Simulation summary

formula	space group	case	theory	remark	result
amorphous form of InGaZnO$_4$	-	Zn atom (bonded to 4 O; to 5 O without the defect; 2.67 Å from the defect) at an O vacancy (charge +2; the missing O was bonded to 2 In and 1 Zn; nearest metals In at 2.2 Å, Ga at 2.4 Å, Zn at 2.7 Å, Ga at 3.0 Å and In at 3.0 Å)	HSE06 on r2SCAN geometries	such values missed their lab check; a learned potential made the glass	⁶⁷Zn quadrupolar coupling constant C_Q -23.7 MHz
zinc-blende SiGe	F-43m	interstitial H next to interstitial O, an ordered alloy, charge 0, spin 1/2, about Cs symmetry, nucleus: Si with 4 Ge at 2.40 Å, 6.0 Å from the atom with the most spin, mean of 2 alike	hybrid DFT (HSE06)	this charge is never the stable one	local spin population from Voronoi analysis 0.016 electrons; s contribution to the site's PAW-sphere spin magnetisation 0.002 electrons; site-projected net spin of p character (PAW sphere) 0.006 electrons
CO on Ru(0001) with 13.8 preadsorbed O atoms per nm²	-	supercell area of 1.02 nm²	rev-vdW-DF2	-	nearest-neighbour C_ads–Ru_surf distance 2.12 Å; r(C–O) within the adsorbate 1.18 Å
RP-structured Sr$_3$Hf$_2$O$_7$	-	orthorhombic Cmc2_1, stress-free, axes of the undistorted Ruddlesden-Popper cell, a ≤ b	r2SCAN+rVV10	this method missed its lab check	soft-mode frequency (E ∥ a) 124 cm-1; soft-mode frequency ω$_s$ in the b direction 124 cm-1; polar soft-mode frequency ω$_{SM}$ along c 151 cm-1; proportion of the ionic dielectric response along a arising from the soft phonon 0.18; soft-mode fraction of the ionic dielectric constant along b 0.18; fractional soft-mode contribution to ε$_{ion}$ along c 0.17
RuAl growth by thermal ALD on the aluminum-terminated (100) surface of RuAl with RuCl4 as the first precursor and AlH3(N(CH3)3) as the second	-	doses: 10 Pa for 2 s then 100 Pa for 10 s, with 5 s purges	a mean-field microkinetic model on r2SCAN+rVV10//rev-vdW-DF2 (worse than guessing on published processes)	this model missed its lab check; growth from the precursor alone may be false; some by-products' volatility is assumed; the precursor may be bound too weakly, as this method favours another spin; the cycles deposit an excess of the co-reactant's metal, off the film's composition; the amount may depend on the film's assumed reach; the co-reactant alone keeps depositing its own metal; the outcome rests on a by-product's vapour pressure, which is very unsure	net growth per cycle (GPC) of Al at 400 °C 1000 atoms/nm²; net growth per cycle (GPC) of Ru at 400 °C 9.7 atoms/nm²
electron-impact dissociative attachment of GeCl$_2$I gas forming GeClI and Cl⁻	-	-	B2GP-PLYP-D3(BJ)//ωB97X-D3(BJ)	not checked against measurements	thermochemical threshold at 0 K -1.44 eV
amorphous 2:1:3 indium-gallium-zinc oxide	-	In atom (with a share of the trapped electrons; neighbours O at 2.05, 2.10, 2.17 and 2.28 Å; nearest metal In at 2.76 Å; 2.39 Å from the defect) at an O vacancy holding one H (charge -1; as H on metal; the missing O was bonded to 1 In and 2 Zn; nearest metals Zn at 1.9 Å, Zn at 2.2 Å, In at 2.4 Å, In at 2.8 Å and Zn at 3.1 Å)	LAK ΔSCF on r2SCAN geometries	not checked against measurements; a learned potential made the glass; it may ionize in a larger cell; metals trap two of the electrons, and in HSE06 such forms are almost never as stable as charge +1; without the cell's charged background, about 0.2 eV higher per unit of positive charge	In 3d core-level binding energy shift relative to the In average in the defect-free film -0.41 eV
nickel atom replacing selenium in a free-standing 2H-MoSe$_2$ monolayer	-	-	r2SCAN+rVV10 + spin-orbit coupling	such values missed their lab check	(−/2−) level relative to the valence band maximum 2.18 eV; (−/2−) level's depth below the conduction band minimum -0.72 eV; ε(-1/-2) − E$_{vac}$ -3.30 eV
2H-WSe2	P63/mmc	Hf on W's site, in the growth that favours it most, with chemical potentials relative to the elements of -2.79 eV for Hf and 0 eV for W	r2SCAN+rVV10 with HSE06 band edges	not checked against measurements	E$_f$(q = -1, E$_F$ = E$_{VBM}$) 1.99 eV; E$_f$(q = -2, E$_F$ = E$_{VBM}$) 2.77 eV; defect formation energy at mid-gap 1.24 eV
gas-phase reaction TaCl → Ta + Cl	-	-	a collision-limit estimate on r2SCAN-D4//PBE0-D3(BJ)	not checked against measurements; spin-orbit coupling is treated only roughly; a ground state's spin is unsure	log10 of the upper limit to the high-pressure-limit rate constant (s⁻¹) at 200 °C -33.8; log10 of the upper limit to the high-pressure-limit rate constant (s⁻¹) at 300 °C -25.3; log10 of the upper limit to the high-pressure-limit rate constant (s⁻¹) at 400 °C -19.3
an antiparallel bilayer of SnS2 sliding from AbC AcB to AbC BaC stacking	-	at -4% biaxial strain, sites lettered from the bottom, anions in capitals	DFT-LDA	not checked against measurements; the LDA lacks long-range dispersion	binding energy between the layers 10.27 meV/Å^2
boron monoarsenide (BAs)	F$\bar{4}$3m	1/6[11$\bar{2}$](111) slip, glide-set slip	DFT (r2SCAN)	-	magnitude of the slip vector 1.953 Å
amorphous Ta$_2$O$_5$ with 4.7 OH/nm²	-	HfCl4 adsorbed on a full inhibitor layer of ethanol (bound by EtOH + OH* → C2H5O* + H2O; 4.7 per nm²), in-plane cell area 1.27 nm², pressure of the gas 10 Pa	transition-state theory on ωB97M-V//r2SCAN+rVV10	not checked against measurements; one patch of a glass that a learned potential made; the slab has a lower form; with estimated vibrations	log10 of the equilibrium fractional coverage of the molecular (non-dissociated) precursor state at 250 °C, ignoring its reactions -8.7
attack of H$_3$PO$_4$(aq) that breaks the Si–N bond of Si(NHSiH$_3$)$_2$(OH)-NHSiH$_3$ (a cluster representing silicon nitride)	-	3 added explicit waters, c(etchant) = 1 mol/L, associative path instead of the lowest path located	ωB97M-V/SMD//B3LYP-D4	this method missed its lab check; ωB97M-V's Si-N barriers are far below those from measured etch rates	Gibbs free energy of activation ΔG‡ at 25 °C for the greatest climb from the reactants or any previously reached minimum 50.3 kJ mol⁻¹
amorphous In-Ga-Zn oxide (In:Ga:Zn = 3:2:1)	-	O atom (of a hydroxyl; neighbours Ga at 1.89 Å (which has 3 O), In at 2.13 Å (6 O); H at 1.008 Å; 1.01 Å from the defect) at an O vacancy holding two H (charge +2; as one H on metal and a hydroxyl; the missing O was bonded to 2 In, 1 Ga and 1 Zn; nearest metals Ga at 1.9 Å, Zn at 2.4 Å, In at 2.7 Å, In at 3.0 Å and In at 3.7 Å)	LAK ΔSCF on r2SCAN geometries	a learned potential made the glass; without the cell's charged background, about 0.2 eV higher per unit of positive charge	O 1s core-level binding energy shift relative to the O average in the defect-free film 1.70 eV
H-passivated Ge(111)	-	reaction H(g) + H* → H2(g) (abstraction by a radical) at a surface Ge atom, 1.25 nm² supercell	RPBE//r2SCAN+rVV10	not checked against measurements	ΔE$_{rxn}$ from the separated reactants to the separated products -1.63 eV; product-complex energy relative to the separated reactants (products adsorbed, not yet desorbed) -1.62 eV; desorption energy of the gaseous product -0.01 eV